formula	symmetry	system	method	remark	top optical phonon [cm⁻¹]
β-ZrSi	-	-1.2% [010] uniaxial strain	DFT (r2SCAN)	without LO-TO splitting	402
Co4NbV3	I4/mmm	-	DFT (PBEsol)	without LO-TO splitting	326
Ag2Cu3Al2	C2/m	-1% uniaxial strain along [001]	DFT (PBEsol)	without LO-TO splitting	280
Cu2AgZn	P4/mmm	on the lattice of Pd2AgZn	MACE-MPA-0 (machine-learned potential)	without LO-TO splitting	151
In3Al2AsSb4	#160	-	BEEF-vdW	without LO-TO splitting	334
Ag2HfWO6	#148	-	hybrid DFT (HSE06)	without LO-TO splitting	929
RuRh2Pt	#119	-	DFT-LDA	without LO-TO splitting	234
Ca2AlTaO6	Fm-3m	-	SevenNet-0 (machine-learned potential)	without LO-TO splitting	915
Y2LuAlO	#123	pressurized to 10 GPa	MACE-MPA-0 (machine-learned potential)	without LO-TO splitting	449
La4O	#221	-1.6% (110) biaxial strain	HISS	without LO-TO splitting	253
Cs2NaInBr4	P2/m	on the lattice of Cs2NaInI4	DFT (r2SCAN)	without LO-TO splitting	90
O1-NiO2	#164	sheared by +1.5% between the [11-20] and [0001] axes	r2SCAN+D3(BJ)	without LO-TO splitting	682